DFT results

compound, expt., method, remark, result
rhombohedral YOF(0001)/monoclinic ZrS3(001), -, r²SCAN+rVV10 with HSE06 band edges, -, valence-band edge of YOF above that of ZrS3 -0.98 eV; conduction-band edge of YOF above that of ZrS3 3.72 eV
phase III KNO3(11-20)/tetragonal InGaAs2(100) [zincblende (110)], -, r²SCAN+rVV10 with HSE06 band edges, -, valence-band edge of KNO3 above that of InGaAs2 -3.90 eV; conduction-band edge of KNO3 above that of InGaAs2 0.59 eV
hexagonal YCuO2(10-10)/tetragonal Bi2O2Se(101), -, r²SCAN+rVV10 with HSE06 band edges, -, valence-band edge of YCuO2 above that of Bi2O2Se -0.56 eV
rhombohedral CuAlO2(01-12)/tetragonal RbN3(112), -, r²SCAN+rVV10 with HSE06 band edges, -, valence-band edge of CuAlO2 above that of RbN3 1.82 eV; conduction-band edge of CuAlO2 above that of RbN3 -0.24 eV
chalcopyrite AgGaTe2(110)/chalcopyrite CuAlTe2(110), -, HSE06 hybrid DFT, not checked against measurements, valence-band edge of AgGaTe2 above that of CuAlTe2 0.04 eV; conduction-band edge of AgGaTe2 above that of CuAlTe2 -1.00 eV
"tetragonal CuGaSe2(101)/tetragonal ZnGeAs2(101), fit 2", -, r²SCAN+rVV10 with HSE06 band edges, this method missed its lab check, valence-band edge of CuGaSe2 above that of ZnGeAs2 -0.80 eV; conduction-band edge of CuGaSe2 above that of ZnGeAs2 -0.46 eV
Fm-3m CsF(110) on Fd-3m La2Hf2O7(110), -, r²SCAN+rVV10 with HSE06 band edges, -, valence-band edge of CsF above that of La2Hf2O7 -1.49 eV; conduction-band edge of CsF above that of La2Hf2O7 -0.05 eV
"tetragonal MgSiAs2(110)/tetragonal AgGaS2(110), fit 2", -, r²SCAN+rVV10, this method missed its lab check, valence-band edge of MgSiAs2 above that of AgGaS2 0.62 eV; conduction-band edge of MgSiAs2 above that of AgGaS2 0.49 eV
tetragonal Ba2OTe(001)/HfO2(001) (Pbca), -, r²SCAN+rVV10 with HSE06 band edges, -, valence-band edge of Ba2OTe above that of HfO2 3.94 eV; conduction-band edge of Ba2OTe above that of HfO2 0.35 eV
"F-43m SiC(111)B on F-43m GaN(111)A, fit 3", "the interface of SiC with GaN: valence band offset = 1.02 eV (in size, on 6H-SiC, type-II), conduction band offset = 0.62 eV (in size, on 6H-SiC, type-II)", r²SCAN+rVV10 with HSE06 band edges, not checked against measurements, valence-band edge of SiC above that of GaN 0.05 eV; conduction-band edge of SiC above that of GaN -0.73 eV
tetragonal CuGaS2(103)/tetragonal CuBSe2(103), -, r²SCAN+rVV10 with dielectric-dependent hybrid r²SCAN band edges, not checked against measurements, valence-band edge of CuGaS2 above that of CuBSe2 -0.54 eV; conduction-band edge of CuGaS2 above that of CuBSe2 -0.61 eV
rhombohedral Ba3W2O9(01-12)/monoclinic Al2Ge2O7(100), -, r²SCAN+rVV10 with HSE06 band edges, -, valence-band edge of Ba3W2O9 above that of Al2Ge2O7 0.20 eV; conduction-band edge of Ba3W2O9 above that of Al2Ge2O7 -0.53 eV
cubic C(110)/monoclinic As2Se3(010), -, r²SCAN+rVV10 with HSE06 band edges, -, valence-band edge of C above that of As2Se3 -0.63 eV; conduction-band edge of C above that of As2Se3 2.71 eV
"tetragonal AlInP2(001) [zincblende (100)]/tetragonal ZnGeAs2(100), fit 3", -, HSE06 hybrid DFT, not checked against measurements, valence-band edge of AlInP2 above that of ZnGeAs2 -0.71 eV; conduction-band edge of AlInP2 above that of ZnGeAs2 0.43 eV
monoclinic Bi2Se3O10(11-1)/rhombohedral GeSb2Te4(0001), -, r²SCAN+rVV10 with HSE06 band edges, -, valence-band edge of Bi2Se3O10 above that of GeSb2Te4 -3.49 eV
I-42d CuAlS2(110) on Fm-3m SrSe(100), -, r²SCAN+rVV10 with HSE06 band edges, -, valence-band edge of CuAlS2 above that of SrSe 0.20 eV; conduction-band edge of CuAlS2 above that of SrSe 0.39 eV
I-42d AgInSe2(110) on F-43m ZnTe(110), -, r²SCAN+rVV10 with HSE06 band edges, not checked against measurements, valence-band edge of AgInSe2 above that of ZnTe -0.36 eV; conduction-band edge of AgInSe2 above that of ZnTe -1.51 eV
"tetragonal ZnSnP2(100)/cubic Ge(100), fit 2", -, r²SCAN+rVV10, this method missed its lab check, valence-band edge of ZnSnP2 above that of Ge -0.65 eV; conduction-band edge of ZnSnP2 above that of Ge 0.27 eV
"tetragonal ZnSiAs2(110)/tetragonal InGaP2(112) [zincblende (110)], fit 3", -, HSE06 hybrid DFT, not checked against measurements, valence-band edge of ZnSiAs2 above that of InGaP2 0.24 eV; conduction-band edge of ZnSiAs2 above that of InGaP2 0.14 eV
I-42d CdGeAs2(110) on I-42d MgSiAs2(110), -, r²SCAN+rVV10, this method missed its lab check, valence-band edge of CdGeAs2 above that of MgSiAs2 0.53 eV; conduction-band edge of CdGeAs2 above that of MgSiAs2 -0.79 eV
cubic InP(110)/orthorhombic InS(010), -, r²SCAN+rVV10 with HSE06 band edges, -, valence-band edge of InP above that of InS 0.09 eV; conduction-band edge of InP above that of InS -0.42 eV
trigonal CaMg2Sb2(0001)/monoclinic Cu2SiSe3(010), -, r²SCAN+rVV10 with HSE06 band edges, -, valence-band edge of CaMg2Sb2 above that of Cu2SiSe3 0.65 eV; conduction-band edge of CaMg2Sb2 above that of Cu2SiSe3 0.41 eV
tetragonal Ca4As2O(001)/cubic NaCl(100), -, r²SCAN+rVV10 with HSE06 band edges, -, valence-band edge of Ca4As2O above that of NaCl 4.18 eV; conduction-band edge of Ca4As2O above that of NaCl -0.65 eV
I4/mmm Ba2ZrO4(001) on F-43m AlP(110), -, r²SCAN+rVV10 with HSE06 band edges, -, valence-band edge of Ba2ZrO4 above that of AlP -0.46 eV; conduction-band edge of Ba2ZrO4 above that of AlP 1.88 eV